the isolated neutral Cu–In diatomic system (pair energy minus the sum of the isolated-atom energies, lowest state found) was studied in scalar-relativistic ωB97M-V (remark: not checked against measurements), where its interaction potential at an internuclear distance of 2.2 Å equals -1.485 eV.
Within scalar-relativistic Hartree-Fock, the isolated neutral Cl–Cr diatomic system (pair energy minus the sum of the isolated-atom energies, lowest state found) (remark: not checked against measurements) is found to have an interaction potential at an internuclear distance of 1.1 Å of 48.95 eV, an interaction potential at an internuclear distance of 1.2 Å of 33.31 eV, an interaction potential at an internuclear distance of 1.3 Å of 22.56 eV, an interaction potential at an internuclear distance of 1.4 Å of 14.48 eV, an interaction potential at an internuclear distance of 1.5 Å of 8.685 eV and an interaction potential at an internuclear distance of 1.6 Å of 4.598 eV.
Within scalar-relativistic PBE0, the isolated neutral Ba–Re diatomic system (pair energy minus the sum of the isolated-atom energies, lowest state found) (remark: not checked against measurements) is found to have an interaction potential at an internuclear distance of 0.9 Å of 509.9 eV, an interaction potential at an internuclear distance of 1 Å of 321.5 eV and an interaction potential at an internuclear distance of 1.1 Å of 204.3 eV.
Within scalar-relativistic LDA, the isolated neutral Si–K diatomic system (pair energy minus the sum of the isolated-atom energies, lowest state found) (remark: not checked against measurements) is found to have an interaction potential at an internuclear distance of 1 Å of 79.99 eV, an interaction potential at an internuclear distance of 1.1 Å of 52.43 eV, an interaction potential at an internuclear distance of 1.2 Å of 34.30 eV, an interaction potential at an internuclear distance of 1.3 Å of 22.60 eV, an interaction potential at an internuclear distance of 1.4 Å of 15.06 eV and an interaction potential at an internuclear distance of 1.5 Å of 10.15 eV.
an isolated pair of neutral B and Na atoms (lowest electronic state found, relative to the separate atoms) was studied in scalar-relativistic LDA (remark: not checked against measurements), where its interaction potential at an internuclear distance of 0.6 Å equals 99.71 eV, its interaction potential at an internuclear distance of 0.7 Å equals 58.46 eV, its interaction potential at an internuclear distance of 0.8 Å equals 35.96 eV, its interaction potential at an internuclear distance of 0.9 Å equals 23.26 eV, its interaction potential at an internuclear distance of 1 Å equals 15.78 eV and its interaction potential at an internuclear distance of 1.1 Å equals 11.10 eV.
Within scalar-relativistic CCSD(T), the isolated neutral N–Pd diatomic system (pair energy minus the sum of the isolated-atom energies, lowest state found) (remark: not checked against measurements) is found to have an interaction potential at an internuclear distance of 1 Å of 36.24 eV, an interaction potential at an internuclear distance of 1.1 Å of 20.46 eV, an interaction potential at an internuclear distance of 1.2 Å of 10.97 eV, an interaction potential at an internuclear distance of 1.3 Å of 5.110 eV, an interaction potential at an internuclear distance of 1.4 Å of 1.634 eV and an interaction potential at an internuclear distance of 1.5 Å of -0.319 eV.
the isolated neutral O–Ne diatomic system (pair energy minus the sum of the isolated-atom energies, lowest state found) was studied in scalar-relativistic LDA (remark: not checked against measurements), where its interaction potential at an internuclear distance of 1.3 Å equals 3.494 eV, its interaction potential at an internuclear distance of 1.4 Å equals 2.659 eV, its interaction potential at an internuclear distance of 1.5 Å equals 2.246 eV, its interaction potential at an internuclear distance of 1.6 Å equals 1.422 eV, its interaction potential at an internuclear distance of 1.8 Å equals 0.455 eV and its interaction potential at an internuclear distance of 2 Å equals 0.100 eV.
an isolated pair of neutral Ge and Ta atoms (lowest electronic state found, relative to the separate atoms) was studied in scalar-relativistic LDA (remark: not checked against measurements), where its interaction potential at an internuclear distance of 0.8 Å equals 460.5 eV and its interaction potential at an internuclear distance of 0.9 Å equals 278.6 eV.
Within scalar-relativistic r²SCAN, the isolated neutral P–Sn diatomic system (pair energy minus the sum of the isolated-atom energies, lowest state found) (remark: not checked against measurements) is found to have an interaction potential at an internuclear distance of 0.6 Å of 817.5 eV, an interaction potential at an internuclear distance of 0.7 Å of 498.1 eV, an interaction potential at an internuclear distance of 0.8 Å of 300.2 eV, an interaction potential at an internuclear distance of 0.9 Å of 184.7 eV, an interaction potential at an internuclear distance of 1 Å of 117.4 eV and an interaction potential at an internuclear distance of 1.1 Å of 76.70 eV.
Within scalar-relativistic PBE0, the isolated neutral V–Zn diatomic system (pair energy minus the sum of the isolated-atom energies, lowest state found) (remark: not checked against measurements) is found to have an interaction potential at an internuclear distance of 0.25 Å of 7521.1 eV, an interaction potential at an internuclear distance of 0.3 Å of 4858.5 eV, an interaction potential at an internuclear distance of 0.35 Å of 3317.2 eV, an interaction potential at an internuclear distance of 0.4 Å of 2365.8 eV, an interaction potential at an internuclear distance of 0.45 Å of 1659.7 eV and an interaction potential at an internuclear distance of 0.5 Å of 1166.1 eV.
the isolated neutral Be–Y diatomic system (pair energy minus the sum of the isolated-atom energies, lowest state found) was studied in scalar-relativistic r²SCAN (remark: not checked against measurements), where its interaction potential at an internuclear distance of 0.8 Å equals 91.60 eV, its interaction potential at an internuclear distance of 0.9 Å equals 59.57 eV, its interaction potential at an internuclear distance of 1 Å equals 38.65 eV, its interaction potential at an internuclear distance of 1.1 Å equals 25.18 eV, its interaction potential at an internuclear distance of 1.2 Å equals 16.63 eV and its interaction potential at an internuclear distance of 1.3 Å equals 11.24 eV.
the isolated neutral O–Sb diatomic system (pair energy minus the sum of the isolated-atom energies, lowest state found) was studied in scalar-relativistic LDA (remark: not checked against measurements), where its interaction potential at an internuclear distance of 1.1 Å equals 36.91 eV, its interaction potential at an internuclear distance of 1.2 Å equals 19.06 eV, its interaction potential at an internuclear distance of 1.3 Å equals 7.956 eV, its interaction potential at an internuclear distance of 1.4 Å equals 1.271 eV, its interaction potential at an internuclear distance of 1.5 Å equals -2.588 eV and its interaction potential at an internuclear distance of 1.6 Å equals -4.667 eV.